Computed values

| Compound | Space group | System | Functional | Remark | Result |
|---|---|---|---|---|---|
| monoclinic HfO2 | P21/c | S on O's site next to S on O's site, charge 0, on the O site with 3 Hf at 2.04 to 2.14 Å, atom: S with 6 Hf at 2.42 to 3.24 Å, 7 O at 2.64 to 2.92 Å and 1 S at 2.92 Å, part of the defect | HSE06 ΔSCF on r2SCAN geometries | such values missed their lab check, which had only other elements | core-level S 2p binding-energy shift (relative to S on O's site at charge 0) -0.09 eV |
| SiC | P63mc | nitrogen on the silicon sublattice at a threading edge dislocation with b = 1/3⟨11-20⟩, 4H polytype, Burgers vector 1/3⟨11-20⟩, line along [0001], glide plane (1-100), lowest core structure found, one defect per 10.1 Å of line | DFT-r2SCAN | not checked against measurements | transition level above the bulk valence band (+1/0, in the bulk) 1.35 eV; transition level above the bulk valence band (0/-1, in the bulk) 1.81 eV |
| Al0.25Ga0.75N capped with Si3N4 on its polar surfaces | - | Si atom (bonded to 4 N at 1.73 to 1.80 Å; 1.8 Å from the defect's centre; 1.2 Å into the amorphous Si3N4 from the interface at the N face (000-1) of Al0.25Ga0.75N) at an N dangling bond (backed by two Ga and one Al) (charge +1; 0.6 Å into the Al0.25Ga0.75N from the interface at the N face (000-1) of Al0.25Ga0.75N) in a stack | DFT-HSE06 | one small model of the interface; the defect has rebonded away from its first site | intrinsic-atomic-orbital (IAO) charge of Si (ground state) 1.47 e |
| β-Si3N4(0001) functionalized with NH2 at 6.0/nm² and NH at 6.0/nm² | - | band of the antisymmetric C-H stretch of CH3 bonded to C (12 modes per cell) at the reacting site after the step N-H* + Mo(NtBu)2(NMe2)2 → N-Mo(NtBu)2(NMe2)* + HNMe2, 1.5 nm² cell | r2SCAN+rVV10 | such values missed their lab check in r2SCAN+rVV10; the product may have lower forms | harmonic wavenumber of the band's lowest mode 3084 cm-1; harmonic wavenumber of the band's highest mode 3107 cm-1 |